Calculated properties

Task: estimate the PBEsol result for the band of the Si-O stretch of O bonded to Hf and Si (mixed with the rock of CH3 bonded to C; one mode per cell) at the reacting site after the step O-HfCl3* + iPrOH → O-HfCl2(OiPr)* + HCl (earlier: HfCl4 binds at O-H and loses Cl as HCl) on hydroxylated (101) face of α-cristobalite SiO₂ with 4.9 OH nm⁻² present as single silanols (supercell cross-section 1.6 nm²) (remark: such values missed their lab check in r2SCAN+rVV10; another conformer than in r2SCAN+rVV10; the product may have lower forms).
Answer: harmonic frequency ω 1028 cm-1

Q: What does r2SCAN with semicore states give for a Ga atom (bonded to 4 O at 1.81 to 1.88 Å) (the higher in coupling of 2 such) in a-Ga-Zn-O (cation ratio Ga:Zn = 1:1) (defect-free, melt-quenched sample 5) (remark: such values missed their lab check; a learned potential made the glass)?
A: The ⁷¹Ga quadrupolar coupling constant C_Q is 16.2 MHz.

Task: estimate the ωB97M-V//r2SCAN+rVV10 result for the ligand transfer F* + SiCl4 → Cl* + SiFCl3, which hands Cl to a top In atom (originally bonded to 6 F) on InF3(01-12) (1.17 nm² cell) (remark: r2SCAN+rVV10 missed its lab check on barriers; a more strongly bound state lies off this path).
Answer: overall barrier height with desorption, max(Ej − Ei) for state j after state i 0.33 eV

Q: What does r2SCAN give for a Ga atom (bonded to 4 O; to 5 O without the defect; 2.92 Å from the defect) at an O vacancy holding two H (charge +2; as one H on metal and a hydroxyl; the missing O was bonded to 1 In, 1 Ga and 1 Zn; nearest metals Ga at 2.0 Å, In at 2.2 Å, Zn at 2.2 Å, Ga at 3.2 Å and Ga at 3.8 Å) in amorphous In-Ga-Zn oxide (In:Ga:Zn = 1:4:1) (remark: not checked against measurements; a learned potential made the glass; without the cell's charged background, about 0.2 eV higher per unit of positive charge; with the core hole its sign may differ)?
A: The Ga 1s binding energy shift without final-state effects, relative to the Ga average in the defect-free film is 0.46 eV and the initial-state gallium 1s core-electron binding energy minus that of the same atom without the defect is 0.71 eV.

Task: estimate the HSE06-D3(BJ)//r2SCAN+rVV10 result for the etch step (*Ge)2(*GeH)Si(OH) + H2O(g) → (*Ge)(*GeH)Si(OH)2 + *GeH (H2O breaking the Si-Ge back bond) on dimer-reconstructed (100) face of Si₀.₅Ge₀.₅ with OH bound to each dimer's silicon atom and H to its germanium partner, alternating sides along the row (Si site with initial bond lengths Si-O 1.66 Å and Si-Ge 2.38, 2.39, 2.46 Å, breaking the 2.39 Å bond, 1.22 nm² cell) (remark: r2SCAN+rVV10 missed its lab check on barriers; one random arrangement of the alloy).
Answer: activation barrier relative to the adsorbed reactants 1.54 eV, energy of the transition state with respect to the infinitely separated reactants 0.92 eV and reverse barrier 1.21 eV

Task: estimate the ωB97M-V/C-PCM//B3LYP-D4 result for the aqueous oxidation of the Ge-Ge bond of Ge(GeH3)3-GeH3 (a cluster model of germanium) by peracetic acid with HF (3 further explicit waters, etchant at 1 mol/L, its parts already together, one-step oxidation) (remark: this method missed its lab check).
Answer: Gibbs energy change ΔG for forming the prereaction complex from the separated reactants at 25 °C 39.4 kJ/mol and relative Gibbs energy of the post-reaction complex (25 °C, separated reactants as zero) -307.9 kJ/mol

Task: estimate the ωB97M-V//ωB97X-D3(BJ) result for the product complex of the gas-phase ligand exchange PtH2(CH3)Cp + AlH3 → PtH3Cp + AlH2(CH3) (singlet state) (remark: not checked against measurements).
Answer: enthalpy relative to the separated reactants at 298 K -120.7 kJ/mol

Task: estimate the r2SCAN+rVV10//rev-vdW-DF2 result for the reaction CH3CHCH2* → CH2CHCH2* + H* on Ir(211) precovered with 7.3 CO per nm² (1.09 nm² cell) (remark: the same calculation in rev-vdW-DF2 missed its lab check on clean surfaces' barriers; the layer has a lower arrangement that the search missed; the barrier may be too high, as the path starts above the reactants' lowest state; the layer rearranges into a higher form than its reference, and a lower one may exist).
Answer: transition-state destabilization relative to the clean surface, both energies referenced to the gas (positive = less stable) 0.82 eV

Q: What does DD-PBE0 on HSE06 geometries give for an O–W defect pair (Oᵢ–W_Hf) in monoclinic HfO₂ (charge +1, spin 1/2, about C1 symmetry, nucleus: W with 7 O at 1.87 to 2.29 Å, part of the defect, 3.72 Å from the atom with the most spin) (remark: transition-metal guests' couplings missed their lab check; this charge is never the stable one; the isotropic part lacks core polarization)?
A: The axial part b of the tungsten-183 hyperfine interaction (A∥ = a_iso + 2b) is -0.11 MHz.

Q: What does r2SCAN give for an O atom (bonded to 1 In and 3 Zn; 2.93 Å from the defect) at an O vacancy (charge 0; the missing O was bonded to 1 In, 1 Ga and 1 Zn; nearest metals Zn at 2.1 Å, In at 2.3 Å, Ga at 2.5 Å, Ga at 2.6 Å and Zn at 3.2 Å) in amorphous In-Ga-Zn oxide (In:Ga:Zn = 3:2:1) (remark: not checked against measurements; a learned potential made the glass; with the core hole its sign may differ)?
A: The O 1s binding energy shift without final-state effects, relative to the O average in the defect-free film is 0.29 eV and the initial-state oxygen 1s core-electron binding energy minus that of the same atom without the defect is -0.02 eV.

Q: What does LAK on r2SCAN geometries give for an In atom (bonded to 6 O; 2.93 Å from the defect) at interstitial H (charge +1; as a hydroxyl; nearest metals In at 2.5 Å, Ga at 2.6 Å, In at 2.6 Å, Ga at 2.8 Å and In at 2.8 Å) in a-In-Ga-O (cation ratio In:Ga = 2:1) (remark: such values missed their lab check, which had only other elements; a learned potential made the glass)?
A: The ¹¹⁵In nuclear quadrupole coupling constant (C_Q) is 137 MHz.

Task: estimate the TASK result for O-vacancy defect near the interface of an amorphous La₂O₃ film on amorphous SiO₂ (layer: amorphous La₂O₃, distance from interface 1: 4.9 Å, bonded atoms: 4 La) (remark: one site in one model; includes a wider rearrangement of the stack; the carrier is trapped on other atoms nearby; not converged with the cell's size; the same calculation in HSE06 missed its lab check).
Answer: spacing of the (q/q−1) and (q+1/q) charge transition levels, U_eff = ε(q/q−1) − ε(q+1/q), at q = 0 0.52 eV and spacing of the (q/q−1) and (q+1/q) charge transition levels, U_eff = ε(q/q−1) − ε(q+1/q), at q = -1 0.18 eV

Q: What does HISS give for defect complex of an oxygen vacancy and an added chlorine atom near the a-HfO₂/a-SiO₂ heterointerface (at a depth of 0.3 Å in amorphous HfO₂ from interface 1) (remark: one site in one model; shallow levels aren't counted)?
A: The lowest-formation-energy charge state with the Fermi level at the valence band edge of amorphous HfO₂ is 1 e and the charge state of lowest formation energy at the conduction band minimum of amorphous HfO₂ is -1 e.

Q: What does HSE06 give for an Y–C defect pair (Y_Al–C_O) in α-Al₂O₃ (charge 0, spin 1, about C1 symmetry, nucleus: Al with 5 O at 1.86 to 1.99 Å and 1 C at 1.96 Å, 1.96 Å from the atom with the most spin)?
A: The ²⁷Al CQ is -8.74 MHz, the quadrupolar asymmetry parameter ηQ is 0.22, the ∫(ρ↑ − ρ↓) dV over the atom's Voronoi cell is 0.046 electrons, the Ns↑ − Ns↓ in the atom's PAW sphere is 0.005 electrons, the site-projected net spin of p character (PAW sphere) is 0.013 electrons and the atomic d spin population ρd (PAW sphere) is 0.012 electrons.

Q: What does r2SCAN+rVV10 give for wurtzite AlN with Be on 12.5% of the cation sites and Sn on 12.5% of the cation sites (stress-free, one quasi-random Al36Be6Sn6N48 cell, uniform polarization reversal through the layered hexagonal structure) (remark: this method missed its lab check; real films switch at far lower fields)?
A: The intrinsic coercive field for forward switching, from the steepest slope of the energy path is 27.7 MV/cm and the intrinsic switching field from the maximum slope of the energy path, backward is 28.0 MV/cm.

Q: What does HSE06 give for a Zn atom occupying an In lattice site in bixbyite In₂O₃ (In site surrounded by 6 O atoms averaging 2.19 Å away, m_tot(q = 0) = 1 μB, m_tot(q = -1) = 0 μB, q = 0 not in its ground-state configuration) (remark: the same atoms are lower as another defect; such energies were too low in their lab check)?
A: The vertical emission energy for recombination of a conduction band electron with the defect in charge state 0 is 0.70 eV and the optical ionization energy (vertical) for electron detrapping from charge -1 is 2.37 eV.

Task: estimate the ωB97X-D3(BJ) result for the reactant complex of the gas-phase ligand exchange Sn(N(CH3)2)4 + BH3 → SnH(N(CH3)2)3 + BH2N(CH3)2 (singlet state).
Answer: Sn–N separation for the bond that undergoes scission in the reaction 2.11 Å, Mayer bond order of the reaction's scissile Sn–N bond 0.61, B–H separation for the bond that undergoes scission in the reaction 1.23 Å, Mayer bond order of the reaction's scissile B–H bond 0.88, distance between the Sn and H atoms that become bonded in the reaction 2.63 Å and MBO(Sn–H) for the bond formed during the reaction 0.08

Task: estimate the r2SCAN result for antimony at the coincidence-lattice interface of copper (111) with the titanium-terminated (111) face of TiN (most compressed Cu site, solute density 1/0.66 nm⁻², coincidence cell 4:3, twist 30°, ε(TiN) = -2.4%, -2.4%) (remark: not checked against measurements; an idealized interface, with no sites tried inside the TiN).
Answer: solute binding energy relative to a substitutional site in bulk Cu, negative if bound -0.04 eV

Task: estimate the RPBE result for P on the Si site at the Pnma NiSi(010)/Ta-terminated WC-type TaN(0001) coincidence interface (A = 1.42 nm² per solute, coincidence lattice of 5:19 surface meshes, azimuthal rotation 7.4°, TaN strained by 3.5% and -3%) (remark: the same calculation in r2SCAN missed its lab check; an idealized interface, with no sites tried inside the TaN; the conductor would break within itself first).
Answer: Rice-Wang embrittlement energy per solute atom, signed negative for embrittlers and positive for cohesion enhancers, solute ending up on the TaN fracture surface -0.94 eV

Q: What does B3LYP-D4/C-PCM give for the transition state in the aqueous oxidation of the Ge-Ge bond of Ge(GeH3)2(OH)-GeH3 (a cluster model of germanium) by H2O2 with HCl (3 further explicit waters, etchant at 1 mol/L, its parts already together, one-step oxidation; at this point: 2 Ge-O bonds form, Ge-Ge breaks and O-O breaks)?
A: The Ge(central)–Ge(leaving) bond length is 2.490 Å, the abs(ν_imag) is 35 cm-1, the forming Ge–O bond distance is 2.166 Å and the forming bond–leaving group bond angle is 71 degrees.

Q: What does B3LYP-D4/C-PCM give for the intermediate in the aqueous oxidation of Si(SiH₃)F₂-SiH₃ (a cluster model of silicon) by HO₂⁻ at the Si-Si bond (4 further explicit waters, etchant at 1 mol/L, multistep oxidation; at this point: adduct)?
A: The Si(central)–Si(leaving) bond length is 2.356 Å, the new Si–O bond length is 1.801 Å and the ∠(new ligand–central atom–leaving group) is 95 degrees.

Q: What does r2SCAN-D4//ωB97X-D3(BJ) give for the gas-phase protolysis Cu(P(CH3)3)Cp + HCl → Cu(P(CH3)3)Cl + CpH (remark: the same calculation in ωB97M-V missed its lab check on transition metals' reaction enthalpies)?
A: The reaction enthalpy ΔHr (298 K) is -41.8 kJ/mol.

Task: estimate the ωB97M-V//ωB97X-D3(BJ) result for gaseous Pt(OH)2F4.
Answer: ground-state spin multiplicity 3

Q: What does PBEsol on HSE06 geometries give for a Hf–Hf defect pair (Hf_Al–Hf_Al) in wurtzite AlN [#186] (charge +1, spin 1/2, about Cs symmetry, nucleus: Al with 4 N at 1.88 to 1.89 Å, 3.19 Å from the atom with the most spin, mean of 2 alike) (remark: the isotropic part lacks core polarization)?
A: The isotropic ²⁷Al HFCC is 16.4 MHz and the ²⁷Al anisotropic hyperfine constant b (A∥ = a + 2b) is 0.77 MHz.

Task: estimate the r2SCAN result for Ir migration by the vacancy mechanism in Ag [Fm-3m] (on Ag's site, paired with a vacancy of Ag).
Answer: QTAIM (Bader) net atomic charge of Ir at the saddle point -0.40 e, μ(Ir) at the transition state 0 μB, transition-state relaxation volume -6.7 Å3 and d_min(Ir-Ag) at the TS 2.66 Å

Task: estimate the LC-ωPBE-D3(BJ)/SMD//B3LYP-D4 result for the aqueous cleavage of the Si-Si bond of SiHF2-SiH3 (a cluster model of silicon) by HF with H3O⁺ (3 further explicit waters, etchant at 1 mol/L, its parts already together, associative path) (remark: this method missed its lab check).
Answer: Gibbs energy change ΔG for forming the prereaction complex from the separated reactants at 25 °C 37.0 kJ/mol, Gibbs free energy change at 25 °C from the separated reactants to transition state 1 (Si-F bond-forming step) 40.8 kJ/mol, ΔGIM relative to the sum of the isolated reactants (adduct intermediate, T = 25 °C) 40.4 kJ/mol, G_TS2 − ΣG(isolated reactants) at 25 °C (cleavage of the Si–Si bond and transfer of H) 130.4 kJ/mol and relative Gibbs energy of the post-reaction complex (25 °C, separated reactants as zero) -76.0 kJ/mol

Q: What does DD-PBE0 on HSE06 geometries give for a Tc atom occupying a Si lattice site in beta-Si₃N₄ (charge 0, spin 1/2, about Cs symmetry, nucleus: Si with 4 N at 1.70 to 1.74 Å, 3.01 Å from the atom with the most spin, mean of 2 alike)?
A: The ∫(ρ↑ − ρ↓) dV over the atom's Voronoi cell is 0.005 electrons.

Task: estimate the result of a mean-field microkinetic model on RPBE//rev-vdW-DF2 (worse than guessing on published processes) for thermal atomic layer deposition of Pt on Pt(111) using Pt(CH₃)₂(CO)₂, O₂ and CH₃OH, pulsed in that order (doses: 10 Pa for 2 s then 100 Pa for 10 s then 100 Pa for 10 s, with 5 s purges) (remark: this model missed its lab check; the model has no sink for the precursor's carbon, so any that stays limits growth; saturation is unsure, as dense layers rebuild the surface; no growth of Pt, with solid C favoured; that may be false, as this functional puts deposition too far uphill).
Answer: net growth per cycle (GPC) of Pt at 100 °C 0.00 atoms/nm²

Task: estimate the HSE06 result for a N atom occupying an O lattice site in anatase (TiO₂) (spin magnetic moments of 1 and 0 μB in charge states +2 and +1, respectively, metastable in charge state +1) (remark: one charge is never the lowest (negative U); it has rearranged away from the named sites).
Answer: offset ΔQ of the potential energy curve minima for charge states +2 and +1 4.22 amu^½ Å and largest shift in atomic position between the relaxed +2 and +1 charge states 0.63 Å

Q: What does r2SCAN+rVV10 give for the band of the Si-H stretch of SiH bonded to three Si (2 modes per cell) beside the reacting site before the step Ga(CH3)3(g) → Ga(CH3)2* + CH3* (at two bonded surface atoms (bare Si and bare Si)) on Si(110) slab with H atoms on the remaining surface sites (supercell cross-section 1.3 nm²)?
A: The average length of the bonds undergoing the stretching vibration is 1.493 Å and the Cartesian force constant of the bonded pair projected onto the bond axis is 16.0 eV/Å².

Q: What does r2SCAN+rVV10//rev-vdW-DF2 give for NbF₅* → NbF₄* + F* on H-precovered, Si-terminated NbSi₂(101̄2) (9.8 H/nm²) (cell cross-section 1.53 nm^2) (remark: the same calculation in rev-vdW-DF2 missed its lab check on clean surfaces' barriers; the layer rearranges into a higher form than its reference, and a lower one may exist; it binds differently on the clean surface)?
A: The transition-state destabilization relative to the clean surface, both energies referenced to the gas (positive = less stable) is 0.75 eV.

Q: What does r2SCAN+rVV10 give for a Ni atom occupying a Mo lattice site in 2H-MoSe₂ [#194]?
A: The minimum Ni–Se interatomic distance in charge state -1 is 2.31 Å and the nickel displacement from the lattice site in the -1 charge state is 0.64 Å.